AlC₃RuTi₅ in R3m was studied in DFT-PBEsol, where its N(E) within ~0.4 eV of E_F equals 0.465 states/eV per atom. Within DFT-HSE06, a (100) slab of As₂BaFeRh in I4̄m2 (7.9 Å film) (remark: doubtful: it includes the strain energy of another functional's geometry) is found to have a surface energy of 0.06 J/m2. A (112̄0) slab of Al₃Cu in R3̄m (7.0 Å film) was studied in DFT-r2SCAN, where its mean nearest-neighbour (NN) spacing equals 2.609 Å, its slab thickness between the outermost nuclei equals 5.557 Å and its minimum nearest-neighbour distance equals 2.456 Å. C₃Ge₄Si₅ in P3m1 was studied in DFT-HSE06, where its N(E) within ~0.4 eV of E_F equals 0.109 states/eV per atom. Within r2SCAN+D4, a (001) slab of BCa₂FN₂ in Pnma (5.0 Å film) is found to have a conduction band minimum below the vacuum level of 2.09 eV. Within DFT-r2SCAN, CaGeN in P4/nmm is found to have a N(E) within ~0.4 eV of E_F of 0.159 states/eV per atom. Ga₂Ti in I4₁/amd was studied in DFT-HSE06, where its calculated energy gap equals 0.00 eV. AlGa₂InSe₆ in C2/c was studied in DFT-PBEsol, where its average volume per atom equals 23.7 Å^3/atom. Within OFR2, Rb₂Se₅ in C2/m is found to have a calculated largest gap near E_F of 0.903 eV and a calculated E_LUMO − E_HOMO of 0.903 eV. Within DFT-HSE06, a Mn(La)⁰ center in Ir₃La₂MnSi₄ in P4̄m2 (30-atom cell) is found to have a N(E) within ~0.4 eV of E_F of 0.428 states/eV per atom, a near-E_F spin polarization of 1.30 %, a net spin magnetization integrated over the cell of 15.79 μ_B and a largest atomic spin magnetic moment of 4.444 μ_B. In₃O₈Sc₄Tl in Pm was studied in AM05 (remark: doubtful: it includes the strain energy of another functional's geometry), where its excess enthalpy over a mechanical mixture of Ima2 TlScO₂ and Ima2 InScO₂ equals 0.323 meV atom⁻¹. A neutral La vacancy in LaMn2Al2C in P4/mmm (24-atom cell) was studied in DFT (LDA) (remark: doubtful), where its net spin magnetization integrated over the cell equals 8.262 μ_B. La4PdZn in P4/mcc was studied in DFT-r2SCAN (remark: doubtful: it includes the strain energy of another functional's geometry), where its ΔH_f equals -0.33 eV atom⁻¹. Within DFT-PBEsol, a (101̄0) slab of GaNi₂Sc₄Zn in R3̄m (3.9 Å film) is found to have a N(E) within ~0.2 eV of E_F of 1.140 states/eV per atom. Within BEEF-vdW, a V(Mo)⁰ center (site 3 of 3) in Mo₇Ti in R3̄m (32-atom cell) is found to have a N(E) within ~0.4 eV of E_F of 0.710 states/eV per atom. Within DFT-PBEsol, a (100) slab of Cu₂Hf₂Pd in P4/mbm (10.2 Å film) is found to have a surface energy of 2.04 J/m2. A (100) slab of As₂MnPdSr in I4̄m2 (4.2 Å film) was studied in LDA+SOC, where its magnetization M equals 0.60 Bohr magnetons per atom. Within DFT-PBEsol, a Nb(Mn)⁰ center (site 1 of 2) in FeMn₃Nb₄ in Pmmm (32-atom cell) is found to have an average outward displacement of the defect's nearest neighbors of 0.043 Å and a largest atomic shift in the host crystal of 0.046 Å. Within DFT-PBEsol, a neutral Ti-on-Hf antisite (site 1 of 3) in Hf3Ti5Si8 in Pm (32-atom cell, from the pure elements) is found to have a defect formation energy of 0.11 eV. Within DFT-r2SCAN, a (110) slab of AgCaGa₄ in C2/m (15.3 Å film) is found to have a surface energy of 0.76 J/m2. Within DFT-r2SCAN, a V(La)⁰ center in AgBaLaS₃ in P2₁/m (24-atom cell, from the pure elements) is found to have a defect formation energy of 8.89 eV. Nb₃Pt₂TaTi₂ in C2 was studied in DFT-PBEsol, where its ΔH_f equals -0.55 eV atom⁻¹. Within HSEsol, a (112̄0) thin film of Cl₂HRb₃ (about 9 Å thick ({110} on the underlying cubic axes), with Tl for the outermost Rb) is found to have a valence band maximum below the vacuum level of 4.69 eV. Within SG4, CdNb₂O₆ in Amm2 is found to have a G_VRH of 11.16 GPa, an isotropic Young's modulus in the Voigt–Reuss–Hill (VRH) scheme of 31.33 GPa, a highest Γ-point phonon frequency of the simulation cell of 979.4 cm-1, a Poisson's ratio (Voigt–Reuss–Hill average) of 0.403, a v_L (polycrystal) of 4.306 km s⁻¹ and a polycrystalline shear wave velocity of 1.733 km s⁻¹. A (0001) slab of Fe₆Ga in R3̄m (5.7 Å film) was studied in DFT-HSE06, where its calculated energy gap equals 0.00 eV. A (101̄0) slab of AuCuPd₂Sn₄ in P3̄m1 (10.7 Å film) was studied in DFT-HSE06, where its calculated energy gap equals 0.00 eV. As₂Na₂Th in P3̄m1 was studied in DFT-r2SCAN, where its CBM effective mass equals 0.63 m0. A (010) slab of HfSiTi in Pnma (9.1 Å film) was studied in MGGAC, where its N(E) within ~0.2 eV of E_F equals 0.852 states/eV per atom. Within DFT-r2SCAN, Ag3AuIn8 in P422 is found to have a highest Γ-point phonon frequency of the simulation cell of 158.4 cm-1 and an excess enthalpy over a mechanical mixture of I4/mcm AgIn₂ and I4/mcm AuIn₂ of -4.748 meV atom⁻¹. Within DFT-HSE06, a Ga(In) center in In₂LaPd₉ in P4/mmm (1 in 4) is found to have a N(E) within ~0.4 eV of E_F of 0.397 states/eV per atom. Within DFT-HSE06, Sb substituting for Se in CdZnSe2 in I-42d (1 in 16) is found to have a calculated E_LUMO − E_HOMO of 0.000 eV and a largest atomic spin magnetic moment of 0.280 μ_B. A V(Sr)⁰ center in AgBiSr₂ in Fm3̄m (32-atom cell, from the pure elements) was studied in GAM, where its defect formation energy equals 1.60 eV.